First-principles data

Mg4Se2Te3Zn (Cm) was studied in DFT-PBEsol, where its me* equals 0.17 m0.

AlGe2O6Ta (R-3) was studied in rev-vdW-DF2, where its me* equals 1.46 m0.

Within mBEEF, Al2As2InSb (Cm) is found to have a me* of 0.10 m0.

Cd3HgSeTe3 (P3m1) was studied in DFT-r2SCAN, where its me* equals 0.05 m0.

Within MS0, BrF3PdTl2 (Amm2) ([001]–[100] shear strain: +4.5%) is found to have a me* of 0.88 m0.

Within DFT-r2SCAN, Li2NaRh3S6 (R-3) (under uniaxial strain of -0.8% in the [0001] direction) (remark: doubtful) is found to have a me* of 0.62 m0.

CdMg2S4Zn (Cm) (at 6 GPa) was studied in DFT-PBEsol, where its me* equals 0.20 m0.

Be2Cd3SSe4 (I-4m2) was studied in OFR2, where its me* equals 0.14 m0.

Within r2SCAN+D3(BJ), Au2C2N2OS (Pm) is found to have a me* of 0.92 m0.

Within DFT-r2SCAN, HfO8Si2Zr (Cm) (using the HfZrTi2O8 cell parameters) is found to have a me* of 1.88 m0.

Hf3N8Si3 (R3) was studied in AM05, where its me* equals 1.01 m0.

Al2CaO6Zr (R3) was studied in GAM, where its me* equals 2.36 m0.